First-principles data

Compound & Symmetry & System & Theory & Remark & Net spin moment of the cell [μB] \\
\hline
RuCo2Ni3Al6 & P2/m & In substituting for Al (site 2 of 3), 8.33% In & DFT-HSE06 & doubtful & 4.999 \\